DFT results

derived from HSE06, and from the study of doping limits (r2SCAN, against HSE06's band edges) run on stannite-type CuZn2GaS4 finished: Fermi energy range ΔEF between the two doping limits = 1.43 eV